Computed values

Compound; Symmetry; System; Theory; Remark; Result; lab value
RbAg₃Te₂; P3̄m1, trigonal; -0.8% biaxial strain in the (0001) plane; DFT-r2SCAN; without LO-TO splitting; top optical phonon 225 cm⁻¹; -
In₄GaP₄As; I4̄m2, tetragonal; at 1 GPa; DFT-PBEsol; without LO-TO splitting; top optical phonon 339 cm⁻¹; -
CuTiF₆; Fm3̄m, cubic; -; DFT-PBEsol; -; net moment 0.12 μB per atom; -
Fr₂NaGaCl₅F; I4mm, tetragonal; -; DFT-PBEsol; -; volume 26.1 Å³ per atom; -
LiSbSe2; R-3m; -; DFT-HSE06; -; calculated band gap 1.03 eV; -
TaAl; P4/nmm, tetragonal; -; DFT-PBEsol; -; resistivity at 300 K 22.7 μΩ cm; TaAl (phase not stated): resistivity = 27 μΩ cm
Ga₂In₂AlN₅; R3̄m, rhombohedral; -; DFT-HSE06; -; calculated smallest direct gap 2.576 eV; -
Ga₃Al₂P₃As₂; Imm2, orthorhombic; -; GFN1-xTB (tight binding); without LO-TO splitting; top optical phonon 395 cm⁻¹; -
Mo₄STe₇; P3m1, trigonal; -; r²SCAN+rVV10; -; energy of formation -0.37 eV per atom; -
HfZr₂TaN₄; P2/m, monoclinic; -; DFT (LDA); doubtful: it includes the strain energy of another functional's geometry; energy of formation -1.98 eV per atom; -
La₃P₂Se; Immm, orthorhombic; -; DFT-PBEsol; -; "density of states within about 0.2 eV of the Fermi level 0.303 states/eV per atom; shear modulus (Hill average) 45.13 GPa; Young's modulus (Hill average) 113.8 GPa; Poisson's ratio (Hill average) 0.260; longitudinal speed of sound in a polycrystal 4.925 km/s; transverse speed of sound in a polycrystal 2.804 km/s"; -
B₂SiGe₃P₂; C2, monoclinic; -; MS-PBEl; -; calculated band gap 0.69 eV; -
Ag3In2GaO6; C2/m; -; DFT-PBEsol; -; energy of formation -1.14 eV per atom; -
TlNbOBr4; C2; at 4 GPa; rVV10; without LO-TO splitting; top optical phonon 600 cm⁻¹; -
KAlC₂O₆; R3̄, rhombohedral; -; vdW-DF2; -; calculated band gap 4.49 eV; -
GaAlB2N4; R3m; at 9 GPa; DFT-r2SCAN; -; "lowest optical phonon at the zone centre (negative if imaginary) 124.7 cm⁻¹; mean lattice thermal conductivity at 300 K 39.83 W/(m K); lattice thermal conductivity across the c axis at 300 K 47.57 W/(m K); mean lattice thermal conductivity at 300 K with a single isotope of each element 41.59 W/(m K)"; -
La2Au; Immm; -; WC; -; density of states within about 0.4 eV of the Fermi level 1.546 states/eV per atom; -
ClI; P2₁/c, monoclinic; -; rVV10; -; calculated band gap 0.71 eV; -
wurtzite InSb; P63mc; +3% shear strain between [0001] and [1-100]; DFT-r2SCAN; -; "energy relative to the unstrained cell 1.680 meV/atom; shear stress 0.518 GPa"; -
In₂GaAlP₄; P3m1, trigonal; at 8 GPa; GAM; -; calculated smallest direct gap 1.485 eV; -
CuBOSe; Cc, monoclinic; at 1.5 GPa; DFT-PBEsol; -; "lowest optical phonon at the zone centre (negative if imaginary) 42.35 cm⁻¹; mean electronic relative permittivity 8.668; long-wavelength refractive index (mean over directions) 2.944"; -
kotulskite (PdTe); P6₃/mmc, hexagonal; +1% biaxial strain in the (0001) plane, other dimensions held; DFT-r2SCAN; -; "density of states within about 0.2 eV of the Fermi level 0.524 states/eV per atom; mean Fermi velocity 5.758 10⁵ m/s; energy relative to the unstrained cell 3.162 meV/atom; mean in-plane stress, positive in tension 2.284 GPa"; -
MgZn₄Te₅; I4̄, tetragonal; -; MACE-MPA-0 (machine-learned potential); -; bulk modulus 43 GPa; -
ZrTiSn2C4; P3m1; -; optPBE-vdW; -; hole mass (harmonic mean over directions) 0.485 m_e; -
Tl₂HfZrS₄Cl₂; Pm, monoclinic; -; DFT-HSE06; -; volume 27.3 Å³ per atom; -
rocksalt SnP; Fm3̄m, cubic; -; DFT-r2SCAN; -; bulk modulus 81 GPa; -
ScInAlN₃; P3m1, trigonal; at 2 GPa; DFT-PBEsol; -; volume 10.6 Å³ per atom; -
CaAg₂S₂; P3̄m1, trigonal; -; DFT-PBEsol; doubtful; "mean electronic relative permittivity 8.030; long-wavelength refractive index (mean over directions) 2.834"; -
Ca2LaTaO6; R-3; -; DFT-r2SCAN; without LO-TO splitting; top optical phonon 764 cm⁻¹; -
BeAg₂GeS₄; I4̄, tetragonal; +1.12% shear strain between [110] and [001]; DFT-PBEsol; -; "energy relative to the unstrained cell 0.202 meV/atom; shear stress 0.301 GPa"; -
CrB-type ZrSi; -; -; DFT-r2SCAN; without LO-TO splitting; top optical phonon 399 cm⁻¹; -
CaTiO₃; R3̄, rhombohedral; -; DFT-r2SCAN; -; static permittivity 18.1; CaTiO3 (Pnma): static permittivity = 167.7 (ceramic, 298 K, at 1 MHz)